r2SCAN+rVV10 run on Sc3Te4 (space group C2/m) finished: elastic constant C46 = 6.4 GPa